Compound & Symmetry & Case & Functional & Lowest optical phonon at the zone centre (negative if imaginary) [cm⁻¹] \\
\hline
rhombohedral GaBAs$_2$ & R3m & +2% biaxial strain in the (10-10) plane & PBE+D3 & 77.78 \\